Computed values

Formula, System, Theory, Remark, −kB d ln k_des/d(1/T) of the gaseous product at 250 °C [eV], Base-10 logarithm of the product desorption rate constant in s⁻¹ at 250 °C
OH-terminated amorphous SiO₂ (4.1 OH nm⁻²), "reaction O-H* + Mo(NMe2)4 → O-Mo(NMe2)3* + HNMe2 (Mo(NMe2)4 = tetrakis(dimethylamido)molybdenum) at a full inhibitor layer of acetic acid (bound by AcOH + OH* → C2H3O2* + H2O; 3.4 per nm²), less one molecule per cell,, in-plane cell area 1.45 nm², pressure of the gas 10 Pa", transition-state theory on optB88-vdW//r2SCAN+rVV10, not checked against measurements; one patch of a glass that a learned potential made; the slab has a lower form; with estimated vibrations, 0.93, 10.0
β-Si₃N₄(0001) with 6.0 OH/nm² and 6.0 NH/nm², "reaction O-H* + Hf(OiPr)4 → O-Hf(OiPr)3* + iPrOH (Hf(OiPr)4 = tetraisopropoxohafnium), in-plane cell area 1.50 nm², pressure of the gas 10 Pa", transition-state theory on HSE06-D3(BJ)//r2SCAN+rVV10, not checked against measurements; the slab has a lower form, 0.70, 11.9
OH-terminated amorphous HfO₂ (6.7 OH nm⁻²), "reaction [C4H10O3P]H* + Hf(NEtMe)4 → [C4H10O3P]Hf(NEtMe)3* + HNEtMe (Hf(NEtMe)4 = tetrakis(ethylmethylamido)hafnium) at a full inhibitor layer of butylphosphonic acid (bound by BuPO3H2 + OH* → PC4H10O3* + H2O; 3.3 per nm²), in-plane cell area 1.19 nm², pressure of the gas 10 Pa", transition-state theory on ωB97M-V//r2SCAN+rVV10, not checked against measurements; one patch of a glass that a learned potential made; with estimated vibrations, 0.58, 10.9